Computed values

Formula	Symmetry	Theory	Remark	Energy of mixing from Sb2Te3 and In2Te3 in the P-3m1 structure [meV/atom]
In5SbTe9	P31m, trigonal	mBEEF	doubtful: it includes the strain energy of another functional's geometry	-22.73